Computed values

Within transition-state theory on r²SCAN+rVV10 (no better than guessing on published processes), the initial uptake of tricarbonyl(trimethylenemethane)ruthenium after the inhibitor acetylacetone (enol) (100 Pa; a layer with a one-molecule gap in each cell wherever it stays) on bare W(110) surface relative to amorphous SiO₂ with 4.1 OH nm⁻² (P_prec = 10 Pa) (remark: this method missed its lab check on sticking probabilities; first steps on ideal surfaces, not a film's selectivity; one patch of a glass that a learned potential made; the reference surface relaxed to a lower form; the slab has a lower form; this approach missed its lab check on selectivity; uptake on W(110) may be too high) is found to have a log10 of the uptake rate ratio of W(110) to SiO₂ at 150 °C of 7.6.